DFT results

Task: estimate the harmonic transition-state theory on RPBE//rev-vdW-DF2 result for the reaction Ir(C2H4)2(acac)* → Ir(C2H4)2* + acac* on Ir(111) precovered with 6.2 CH3 per nm² (1.61 nm² cell, acac: acetylacetonate) (remark: may be too fast, as any rise to the separated fragments isn't counted; the reactant is unbound in this method, so this means little).
Answer: base-10 logarithm of the forward reaction rate constant in s⁻¹ at 200 °C -39.1, base-10 logarithm of the forward reaction rate constant in s⁻¹ at 300 °C -30.6 and base-10 logarithm of the forward reaction rate constant in s⁻¹ at 400 °C -24.5

Q: What does harmonic transition-state theory on r²SCAN+rVV10//rev-vdW-DF2 give for the reaction Ru(dmbd)(CO)3* → Ru(CH3C(CH)C(CH2)CH3)(CO)3* + H* on Ru(10-15) (dmbd: 2,3-dimethylbutadiene) (remark: the same calculation in rev-vdW-DF2 missed its lab check on barriers; it probably has a faster way to split)?
A: The base-10 logarithm of the forward reaction rate constant in s⁻¹ at 200 °C is 8.0, the base-10 logarithm of the forward reaction rate constant in s⁻¹ at 300 °C is 8.9, the base-10 logarithm of the forward reaction rate constant in s⁻¹ at 400 °C is 9.6 and the log10 of the reverse reaction rate per site in s⁻¹ at unit coverages and 300 °C is 0.2.

Q: What does harmonic transition-state theory on optB88-vdW//rev-vdW-DF2 give for MoOCl4* dissociation to MoOCl3* + Cl* over Si-precovered, Si-terminated tetragonal MoSi2(112) (16.9 adatoms/nm²) (1.24 nm² surface supercell) (remark: the same calculation in rev-vdW-DF2 missed its lab check on clean surfaces' barriers; the surface itself rearranges; the layer rearranges into a lower form than its reference; the layer has a lower arrangement that the search missed; the barrier may be too high, as the path starts above the reactants' lowest state; the saddle has no imaginary mode on a rigid slab; counts from the reactant's rearranged layer; the saddle is mainly another motion than the bond's breaking; may be too fast, as any rise to the separated fragments isn't counted)?
A: The base-10 logarithm of the forward reaction rate constant in s⁻¹ at 200 °C is 10.8, the base-10 logarithm of the forward reaction rate constant in s⁻¹ at 300 °C is 11.3 and the base-10 logarithm of the forward reaction rate constant in s⁻¹ at 400 °C is 11.6.

Q: What does harmonic transition-state theory on r²SCAN+rVV10//rev-vdW-DF2 give for bond scission in CoH(PF3)4* yielding Co(PF3)4* + H* on Si-terminated CoSi2(111) after adsorption of an additional 16.1 Si atoms nm⁻² (1.49 nm² surface supercell) (remark: the same calculation in rev-vdW-DF2 missed its lab check on clean surfaces' barriers; no saddle, and the path may rise further; may be too fast, as any rise to the separated fragments isn't counted)?
A: The base-10 logarithm of the forward reaction rate constant in s⁻¹ at 200 °C is 10.8, the base-10 logarithm of the forward reaction rate constant in s⁻¹ at 300 °C is 11.2, the base-10 logarithm of the forward reaction rate constant in s⁻¹ at 400 °C is 11.5 and the log10 of the reactive sticking coefficient at 300 °C is -1.8.